First-principles data

According to hybrid DFT (HSE06), TaSbO4 [Pnna] has an electron Fermi-surface complexity factor calculated with the HSE06 hybrid functional of 2.7, a minimum eigenvalue of the electron effective mass tensor at the HSE06 level of 1.16 m₀, a me* (HSE06, heaviest direction) of 3.01 m₀, a minimum same-k energy spacing from the lowest conduction band to the next near the conduction band minimum in HSE06 of 0.00 eV, an assured electron complexity factor (HSE06) of 2.1 and an assured DOS mass md* for electrons from HSE06 of 2.75 m₀.

At the hybrid DFT (HSE06) level, ordered Ga0.75Al0.25N [Pm] shows an electron Fermi-surface complexity factor calculated with the HSE06 hybrid functional of 1, a minimum eigenvalue of the electron effective mass tensor at the HSE06 level of 0.23 m₀, a me* (HSE06, heaviest direction) of 0.25 m₀, a minimum same-k energy spacing from the lowest conduction band to the next near the conduction band minimum in HSE06 of 2.32 eV, an assured electron complexity factor (HSE06) of 1 and an assured DOS mass md* for electrons from HSE06 of 0.24 m₀.